## NiZnSi (space group No. 131)
GGA-PBEsol results
cell volume per atom: 13.7 Å³/atom